Calculated properties

## otherwise H-covered 4H-SiC(0001) with bilayer steps, reaction SiF4(g) → SiF3* + F* (dissociative adsorption; SiF3 goes to the C atom and F to the Si atom) at an atom of a step's edge and a top atom bonded to it (bare C and bare Si), 2.62 nm² cell
r2SCAN+rVV10 results
TS distance between the Si and C atoms that become bonded: 2.87 angstrom
TS distance between the F and Si atoms that become bonded: 2.10 angstrom
TS bond length of the Si–F bond that is cleaved: 1.64 angstrom
lower bound on ν_imag at the transition state: 102 cm-1